DFT results

CH2CN adsorbed on Al-terminated NiAl(100)
functional: rev-vdW-DF2
shortest bond from adsorbate C to surface Al: 2.08 Å
shortest bond from adsorbate N to surface Al: 1.90 Å
C-H bond length within the adsorbate: 1.10 Å
C-C bond length within the adsorbate: 1.43 Å
C-N bond length within the adsorbate: 1.36 Å